Calculated properties

The band of the O-H stretch of weakly hydrogen-bonded OH bonded to Si (the lower in wavenumber of 2 such; 4 modes per cell) on α-cristobalite SiO2(101) slab bearing 4.9 single silanols (≡Si-OH) per square nanometer of surface (lateral cell size 1.6 nm²) was studied in GGA-PBEsol, where its avg. bond length (stretching bonds) equals 0.984 Å.